VInMgCl$_6$(11-20) surface in P312, trigonal, 9.5 Å film by r2SCAN → net magnetic moment μ 0.22 μB per atom
Ru5Pt2 in Immm, (010) surface, 7.6 Å film by PBEsol → surface energy σ 3.06 J/m²
Ir$_5$Fe in Cm, monoclinic by HSE06 → density of states within about 0.2 eV of the Fermi energy 0.657 states/eV per atom, degree of spin polarisation around E$_F$ 6.26 %, maximum atom-resolved spin moment 3.633 Bohr magnetons
Zr2WCrMo2 in C2/m by r2SCAN → E$_f$ -0.04 eV/atom
CuAl2AsSe2 in I-4m2 by r2SCAN → m$_h$* (harmonic average over directions) 0.449 m_0
SnCa$_4$P(101) surface in P4/mmm, tetragonal, 8.2 Å film by r2SCAN → surface energy σ 0.52 J/m²
In$_2$TeSe in R-3m, rhombohedral by PET-MAD-S 1.6 (machine-learned potential) → V/N 27.8 Å^3/atom
SrRhAuGa2 in P4/nmm, (110) surface, 8.7 Å film by PBEsol → surface energy σ 1.15 J/m²